DFT results

amorphous InGaO_x (In/Ga = 1/1), In atom (bonded to 6 O; to 5 O without the defect; 3.99 Å from the defect) at an O vacancy holding one H (charge -1; as H on metal; the missing O was bonded to 3 In and 1 Ga; nearest metals Ga at 1.7 Å, In at 2.0 Å, In at 2.4 Å, In at 2.7 Å and In at 2.9 Å) / HSE06 on r2SCAN geometries (remark: such values missed their lab check, which had only other elements; a learned potential made the glass; the structure isn't a minimum in HSE06; it may ionize in a larger cell; metals trap two of the electrons, and in HSE06 such forms are almost never as stable as charge +1) / C_Q(¹¹⁵In): -301 MHz
amorphous InGaO_x (In/Ga = 1/2), O atom (bonded to 2 In and 1 Ga; 3.83 Å from the defect) at an O vacancy (charge +2; the missing O was bonded to 2 In and 2 Ga; nearest metals Ga at 2.3 Å, In at 2.4 Å, Ga at 2.4 Å, In at 2.4 Å and Ga at 3.3 Å) / HSE06 on r2SCAN geometries (remark: such values missed their lab check; a learned potential made the glass) / ¹⁷O quadrupole coupling C_Q (eQV_zz/h): 6.01 MHz
Hf(HF)NF3 adsorbed on Hf/N-terminated HfN(100) / rev-vdW-DF2 / adsorbate Hf–N bond length: 1.88 angstrom
4H-silicon carbide, Cl–Sc complex (Cl_C–Sc_Si), 4H, q = -1, C1 defect symmetry / PBEsol at r2SCAN's lattice / shortest Cl–Si bond length at the defect: 2.210 angstrom
TaN(111)/t-HfO2(100)/TaN(111) capacitor (P42/nmc film, Ta-terminated electrodes) under short-circuit boundary conditions, thickness 8 cation planes, lattice fixed to that of the polar phase, pseudocubic notation, in-plane fourfold axis along the long axis of the polar phase, rocksalt TaN electrodes matched to the film, abrupt single-domain / r2SCAN+rVV10 (remark: the same calculation in HSE06 missed its lab check; an electrode reconstructed) / average electron Schottky barrier of the top and bottom interfaces: 0.88 eV / mean VBO of the two electrode interfaces (EF − EV): 4.33 eV
non-crystalline In–Ga–Zn oxide with [In]:[Ga]:[Zn] = 5:1:3, In atom (bonded to 5 O; to 6 O without the defect; 2.05 Å from the defect) at an O vacancy (charge 0; the missing O was bonded to 2 In and 2 Zn; nearest metals Zn at 1.5 Å, In at 1.9 Å, In at 2.0 Å, Zn at 2.9 Å and Zn at 3.5 Å) / r2SCAN meta-GGA (remark: such values missed their lab check, which had only other elements; a learned potential made the glass; the structure isn't a minimum in HSE06) / C_Q(¹¹⁵In): -160 MHz / electric field gradient asymmetry parameter: 0.78
free-standing HfO2 slab (parent phase: antipolar orthorhombic Pbca, orientation: (211), cation layers: 5), indexing cell 10.0 Å × 5.2 Å × 5.0 Å, O-to-NH substitution density of 4 per 89 Å² per side / r2SCAN+rVV10 (remark: not checked against measurements) / layer-resolved ECoN averaged over both slab faces, cation layer 1 from the surface: 5.8 / layer-resolved ECoN averaged over both slab faces, cation layer 2 from the surface: 6.9 / layer-resolved ECoN averaged over both slab faces, cation layer 3 from the surface: 6.9
H_i defect in amorphous In-W-Zn oxide, cation ratio In:W:Zn = 3:1:2, model 4 (155 atoms/cell), Fermi level at EC, reservoir ½H2 / DD-PBE0 (remark: a learned potential made the glass; not checked against measurements; includes a lasting rearrangement of the glass) / formation energy at the energetically preferred site for a hydroxyl beside a pair of trapped electrons, net charge -1: -0.84 eV
tetragonal tantalum phosphide (I41md), free-standing 1.7 nm diameter [100] nanowire, 48 atoms per unit cell, composition Ta24P24, T = 300 K, transport along the wire axis / RPBE on rescaled r2SCAN geometries (remark: not checked against measurements) / G_ball (ΔEF = -0.2 eV): 5.43 G₀ / G_ball (ΔEF = -0.1 eV): 5.31 G₀ / G_ball (ΔEF = +0.1 eV): 7.31 G₀ / G_ball (ΔEF = +0.2 eV): 6.93 G₀
aluminum nitride, Ge–vacancy complex (Ge_Al–V_N), charge +1, spin 1/2, about Cs symmetry, nucleus: Al with 4 N at 1.88 to 1.90 Å, 6.17 Å from the atom with the most spin, mean of 2 alike / r2SCAN on HSE06 geometries (remark: the isotropic part lacks core polarization) / isotropic hyperfine parameter a for ²⁷Al: 12.9 MHz / ²⁷Al dipolar hyperfine coupling b (A∥ = a_iso + 2b): 1.37 MHz
non-crystalline In–Ga–Zn oxide with [In]:[Ga]:[Zn] = 2:3:1, O atom (bonded to 1 In and 2 Ga; 3.01 Å from the defect) at an O vacancy (charge +2; the missing O was bonded to 4 In; nearest metals In at 2.2 Å, In at 2.4 Å, In at 2.6 Å, Ga at 2.7 Å and In at 2.8 Å) / LAK on r2SCAN geometries (remark: such values missed their lab check; a learned potential made the glass) / ¹⁷O quadrupole coupling C_Q (eQV_zz/h): 5.11 MHz
non-crystalline In–Ga–Zn oxide with [In]:[Ga]:[Zn] = 3:2:1, In atom (bonded to 6 O at 2.04 to 2.32 Å), defect-free, melt-quenched sample 8 / LAK on r2SCAN geometries (remark: such values missed their lab check, which had only other elements; a learned potential made the glass) / C_Q(¹¹⁵In): -286 MHz
amorphous In-Ga-Zn oxide (In:Ga:Zn = 1:4:1), Ga atom (bonded to 5 O; to 4 O without the defect; 3.80 Å from the defect) at interstitial H (charge -1; as H on metal; nearest metals Zn at 1.8 Å, In at 1.9 Å, Ga at 2.9 Å, Zn at 2.9 Å and In at 3.1 Å) / LAK on r2SCAN geometries (remark: such values missed their lab check; a learned potential made the glass; usually not the lowest form at this charge) / ⁷¹Ga quadrupolar coupling constant C_Q: 21.8 MHz
gas-phase addition reaction Ir[MeC(NMe)2](CO) + CH3OH → IrH[MeC(NMe)2](CH3O)(CO), Me-amd: N,N'-dimethylacetamidinate / ωB97M-V//ωB97X-D3(BJ) / Eckart tunnelling factor κ at 100 °C for the highest TS: 1 / Eckart tunnelling factor κ at 200 °C for the highest TS: 1 / Eckart tunnelling factor κ at 300 °C for the highest TS: 1 / Eckart tunnelling factor κ at 400 °C for the highest TS: 1
a-InGaZnO4 terminated by OH at an areal density of 6.9 nm⁻², band of the bend of OH bonded to two Zn (the lower in wavenumber of 2 such; one mode per cell) at the reacting site before the step O-AlCl2* + H2O → O-AlCl(OH)* + HCl (earlier: AlCl3 monomer binds at O-H and loses Cl as HCl), in-plane cell area of 1.2 nm² / DFT (PBEsol) (remark: such values missed their lab check in r2SCAN+rVV10; one small patch, and a learned potential made the glass) / wave number (harmonic): 743 cm-1
LaCl3(10-10), reaction La(SMe2)* + 3 Cl* → La vacancy + LaCl3(SMe2)(g) at a top La atom (originally bonded to 8 Cl), 1.96 nm² cell / ωB97M-V//r2SCAN+rVV10 (remark: not checked against measurements) / desorption energy (E_des) of the etch product: 5.40 eV